Formula; Symmetry; Case; Method; Remark; Result
Heusler TiCu₂Al; -; substitutional Mn on the Ti site (Mn_Ti), 1-in-8 replacement; PBEsol+DMFT; -; "largest lasting moment of a d shell in the paramagnet 3.571 μB; largest instantaneous moment of a d shell 3.700 μB"
L12 Pt₃In(111) surface; No. 221; film 6.9 angstroms in thickness; DFT (r2SCAN); -; density of states within about 0.2 eV of the Fermi level 0.829 states/eV per atom
ScAuSnS₂Se(010) surface; No. 63; film 14.0 angstroms in thickness; r²SCAN+SOC; -; electron affinity 3.9 eV
LiAg2BiCl6; R3; neutral Bi-on-Ag antisite (site 2 of 2), 30-atom cell; DFT (r2SCAN); -; "computed widest gap near the Fermi level 2.424 eV; computed gap between filled and empty levels 2.424 eV"
Rh2AgSe4; I41/amd; neutral Rh-on-Ag antisite, 28-atom cell, from the pure elements; PET-OMat-S (machine-learned potential); -; formation energy 0.2 eV
LaAgOSe(101) surface; No. 129; film 11.2 angstroms in thickness; hybrid DFT (HSE06); -; computed smallest direct gap 1.938 eV
La4Si2Sb; I-42d; Ni substituting for Si, 1 in 8; DFT (LDA); doubtful: it includes the strain energy of another functional's geometry; substitution energy 1.6 eV
NbMoAs₂; No. 7; -; hybrid DFT (HSE06); -; volume 16 Å³/atom
GaAl₅As₅Sb; No. 156; -; hybrid DFT (HSE06); -; "computed widest gap near the Fermi level 0.998 eV; computed gap between filled and empty levels 0.998 eV"
Pd3Ag2Sn; P2/m; (001) surface, 20.8 Å film; rev-vdW-DF2; -; density of states within about 0.2 eV of the Fermi level 0.338 states/eV per atom
NiAs-type AuSn; -; substitutional Fe on the Au site (Fe_Au), 1-in-16 replacement; DFT (r2SCAN); -; substitution energy 0.8 eV
Mg3ZnCd6S2Te8; P1; -; DFT (PBEsol); doubtful: it relaxed to a cell whose proportions differ from the given one's by over 8%; volume 31 Å³/atom
CaMoO4; I41/amd; -; hybrid DFT (HSE06); -; "lattice constant a 7.377 Å; lattice constant c 6.620 Å"
Pd₃Au₃Ag; No. 176; -; PET-OMat-S (machine-learned potential); -; bulk modulus 138 GPa
Rb2BaCd2SeS3; Cm; -; PET-MAD-S 1.6 (machine-learned potential); -; "transverse speed of sound in a polycrystal 1.613 km/s; elastic Debye temperature 167.2 K"
Cr₄FeAl₆; No. 71; -; DFT (r2SCAN); not the ground state; magnetic moment 1.2 μB/atom
CsHSe; No. 2; -; TASK; -; "computed widest gap near the Fermi level 4.779 eV; computed gap between filled and empty levels 4.779 eV"
Mg2MnPd3; P-3m1; (10-10) surface, 7.6 Å film; hybrid DFT (HSE06); not the ground state; "density of states within about 0.2 eV of the Fermi level 0.341 states/eV per atom; spin polarisation near the Fermi level -7.68 %"
Cd2Zn3S2Te3; R3m; (11-20) surface, 8.4 Å film; vdW-DF-cx; -; ionization potential 5.4 eV
Pt₂Ni₃Cu; No. 123; -; DFT (r2SCAN); doubtful; "shear modulus (Hill average) 89.67 GPa; Young's modulus (Hill average) 236.1 GPa; elastic constant C11 341.2 GPa; elastic constant C12 148.1 GPa; elastic constant C13 181.2 GPa; elastic constant C33 243.7 GPa"
Hf₃Rh₄In; No. 166; neutral vacancy on the Hf sublattice (V_Hf) (14-fold site), 32-atom cell, chemical potentials of the pure elements; DFT (PBEsol); -; formation energy 2.6 eV
Pb4SSe2Te; R3m; -; DFT (PBEsol); doubtful: the gap is so narrow that the bands may be inverted; electron effective mass 0.11 m_e
Sc3AgRh2Ge3; Amm2; -; DFT (r2SCAN); -; volume 17 Å³/atom
Sc2CuGe2; C2/m; (010) surface, 6.0 Å film; DFT (r2SCAN); -; surface energy 1.7 J/m2
ordered TaMoS₁.₅Se₂.₅; No. 156; neutral vacancy on the Se sublattice (V_Se) (site 1 of 5), supercell of 48 atoms; r²SCAN+rVV10; -; "mean outward shift of the defect site's first shell of neighbours -0.036 Å; largest shift of a host atom 0.041 Å"
L12 Fe3Pt; Pm-3m; Si substituting for Fe, 1 in 24; DFT (r2SCAN); doubtful; net spin moment of the cell 68.48 μB
Ca₃Ni₇Si₂; No. 166; -; DFT (PBEsol); -; formation energy -0.4 eV/atom
HfZr₃CN₃(110) surface; No. 99; film 6.9 angstroms in thickness; DFT (r2SCAN); -; surface energy 1.6 J/m2
SrMg₄La₅; No. 123; neutral Mg-on-La antisite defect (Mg_La) (13-fold site), supercell of 40 atoms; OFR2; -; density of states within about 0.4 eV of the Fermi level 1.186 states/eV per atom
D022 HfGa₃; No. 139; substitutional In on the Ga site (In_Ga) (site 2 of 2), 1-in-27 replacement; DFT (PBEsol); -; density of states within about 0.4 eV of the Fermi level 0.276 states/eV per atom
Hf3ZrSn2S4Se8; Cm; -; r²SCAN+D3(BJ); -; "hole mass (harmonic mean over directions) 0.295 m_e; energy of mixing from Hf2SnS2Se4 and Zr2SnS2Se4 in the P3m1 structure 0.989 meV/atom"
Sr₃PdGa₃; No. 2; neutral vacancy on the Sr sublattice (V_Sr) (next to 5 Ga and 3 Pd), supercell of 28 atoms; DFT (r2SCAN); -; density of states within about 0.4 eV of the Fermi level 0.674 states/eV per atom